Calculated properties

U4CoPt3Sn2 in Amm2 by SevenNet-0 (machine-learned potential) => V/N 21.2 Å^3/atom
LaCoGeN in P4/nmm by DFT-r2SCAN => V/N 15.8 Å^3/atom
TiNbCo2Cu in Pmc21 by DFT-r2SCAN => V/N 13.4 Å^3/atom
Ag2In2Te3S in C2 by DFT-PBEsol => V/N 30.4 Å^3/atom
BeCd2SeTe2 in Imm2 by DFT-PBEsol => V/N 27.8 Å^3/atom
Hf3ZrW2Si6C12 in P31m by DFT-PBEsol => V/N 12.5 Å^3/atom
Rb2PdO2 in Immm by r²SCAN+D3(BJ)-ATM => V/N 17.6 Å^3/atom
Mg2Hf2ZnCd3 in Fmmm by DFT-PBEsol => V/N 19.5 Å^3/atom
Ti3Cu2Ga in P4/mmm by DFT-r2SCAN => V/N 14.5 Å^3/atom
silver metaborate in I-42d by SevenNet-l3i5 (machine-learned potential) => V/N 9.5 Å^3/atom
Ta2V2C3 in P-1 by SevenNet-l3i5 (machine-learned potential) => V/N 11.3 Å^3/atom
Hf2Ti2C3N in R-3m by DFT-PBEsol => V/N 10.9 Å^3/atom